First-principles data

Q: What does r2SCAN+U give for Ba2Eu3Si7 (space group P-62m)?
A: The mean Eu spin moment together with the spin it induces in its surroundings is 7.05 μB.

Q: What does r²SCAN give for CuAg2In4 (space group C2/m)?
A: The shear modulus is 19.2 GPa, the Young's modulus (Y) is 52.6 GPa, the lateral contraction ratio ν is 0.37, the density is 8.30 g/cm^3, the B is 66.9 GPa and the universal anisotropy is 0.51.

Task: estimate the r²SCAN result for CoNi4Rh4 (space group I4/mmm).
Answer: ε_1 at 633 nm -18 and absorptive part ε_2 of the complex permittivity for 633 nm light 29

Q: What does r²SCAN give for N6Na3PuTh2 (space group C2/m)?
A: The magnetic moment on the plutonium atom is 1.45 μB.